| Compound | Symmetry | System | Method | Mean lattice thermal conductivity in r2SCAN with dispersion forces at 300 K [W/(m K)] | Lattice thermal conductivity in its worst direction at 300 K by the Boltzmann equation in r2SCAN [W/(m K)] | Ratio of the best direction's lattice thermal conductivity to the worst's at 300 K by the Boltzmann equation in r2SCAN | Mean width of the phonons, as a share of their frequency, at 300 K by the Boltzmann equation in r2SCAN [%] | Share of the lattice thermal conductivity that is tunnelling between modes at 300 K by the Boltzmann equation in r2SCAN [%] |
|---|---|---|---|---|---|---|---|---|
| Mg₂PbAs₂ | P3̄m1, No. 164 | temperature: 300 | Boltzmann equation in r2SCAN+rVV10 | 1.24 | 1.11 | 1.19 | 3.80 | 8.00 |
| InGa₂P₃ | Imm2, No. 44 | temperature: 300 | Boltzmann equation in r2SCAN+rVV10 | 49.9 | 45.58 | 1.22 | 0.32 | 0.10 |